Simulation summary

Compound; Space group; System; Theory; Result
Li2MnW2O8(-111); P-1; slab: large; learned potential, on a structure that it relaxed and DFT didn't; adsorption energy of CO by a learned potential, on a structure that it relaxed and DFT didn't -0.38 eV
Sr2AlCrAsO3; P4/nmm; (001) surface; learned potential, on a structure that it relaxed and DFT didn't; adsorption energy of CO by a learned potential, on a structure that it relaxed and DFT didn't -0.38 eV
NbPt2Cu(001); Pmmn; -; learned potential, on a structure that it relaxed and DFT didn't; adsorption energy of CO by a learned potential, on a structure that it relaxed and DFT didn't -1.213 eV
LiMnI3(01-15); R-3; slab: large; learned potential, on a structure that it relaxed and DFT didn't; "adsorption energy of CO by a learned potential, on a structure that it relaxed and DFT didn't -0.40 eV; adsorption energy of H2O by a learned potential, on a structure that it relaxed and DFT didn't -0.88 eV; adsorption energy of CO less that of H2O by a learned potential, on a structure that it relaxed and DFT didn't 0.48 eV"
ZrNbC2(10-14); R-3m; -; learned potential, on a structure that it relaxed and DFT didn't; adsorption energy of CO by a learned potential, on a structure that it relaxed and DFT didn't -0.62 eV
Lu2IrIn(110); Fm-3m; -; learned potential, on a structure that it relaxed and DFT didn't; adsorption energy of CO by a learned potential, on a structure that it relaxed and DFT didn't -1.71 eV
Ag2GaAlO4(10-10); P-3m1; -; learned potential, on a structure that it relaxed and DFT didn't; "adsorption energy of CO by a learned potential, on a structure that it relaxed and DFT didn't -0.33 eV; adsorption energy of NH3 by a learned potential, on a structure that it relaxed and DFT didn't -0.98 eV; adsorption energy of CO less that of NH3 by a learned potential, on a structure that it relaxed and DFT didn't 0.66 eV"
Ti3VC4; Cmmm; (201) surface, slab: large; learned potential, on a structure that it relaxed and DFT didn't; adsorption energy of CO by a learned potential, on a structure that it relaxed and DFT didn't -0.638 eV
HfTi2AlN(010); Cmcm; -; learned potential, on a structure that it relaxed and DFT didn't; adsorption energy of CO by a learned potential, on a structure that it relaxed and DFT didn't -2.86 eV
Ti3Ni4Si4(121); Immm; -; learned potential, on a structure that it relaxed and DFT didn't; adsorption energy of CO by a learned potential, on a structure that it relaxed and DFT didn't -1.50 eV
MnFePd6(112); P4/mmm; -; learned potential, on a structure that it relaxed and DFT didn't; adsorption energy of CO by a learned potential, on a structure that it relaxed and DFT didn't -1.63 eV
NdRh2As(010); Cmcm; -; learned potential, on a structure that it relaxed and DFT didn't; adsorption energy of CO by a learned potential, on a structure that it relaxed and DFT didn't -1.83 eV
LaNiRuB2; I-4m2; (001) surface; learned potential, on a structure that it relaxed and DFT didn't; adsorption energy of CO by a learned potential, on a structure that it relaxed and DFT didn't -1.64 eV
Zr2TiC3(11-22); P-3m1; -; learned potential, on a structure that it relaxed and DFT didn't; adsorption energy of CO by a learned potential, on a structure that it relaxed and DFT didn't -3.05 eV
Pd2Cu3; P4/mmm; (105) surface; learned potential, on a structure that it relaxed and DFT didn't; adsorption energy of CO by a learned potential, on a structure that it relaxed and DFT didn't -1.41 eV
Ti4SiN3(10-10); P63/mmc; -; learned potential, on a structure that it relaxed and DFT didn't; adsorption energy of CO by a learned potential, on a structure that it relaxed and DFT didn't -0.89 eV
TiPdSi(001); Pnma; -; learned potential, on a structure that it relaxed and DFT didn't; adsorption energy of CO by a learned potential, on a structure that it relaxed and DFT didn't -1.40 eV
Zr2TiRh3(001); Immm; -; learned potential, on a structure that it relaxed and DFT didn't; adsorption energy of CO by a learned potential, on a structure that it relaxed and DFT didn't -1.09 eV
HfZnGe2(001); P4/nmm; -; learned potential, on a structure that it relaxed and DFT didn't; adsorption energy of CO by a learned potential, on a structure that it relaxed and DFT didn't -0.85 eV
TbRh2Si2; I4/mmm; (001) surface; learned potential, on a structure that it relaxed and DFT didn't; adsorption energy of CO by a learned potential, on a structure that it relaxed and DFT didn't -1.60 eV
BaPt2Al(001); Pmmn; -; learned potential, on a structure that it relaxed and DFT didn't; adsorption energy of CO by a learned potential, on a structure that it relaxed and DFT didn't -0.92 eV
CaAgP(10-11); P-62m; -; learned potential, on a structure that it relaxed and DFT didn't; adsorption energy of CO by a learned potential, on a structure that it relaxed and DFT didn't -0.52 eV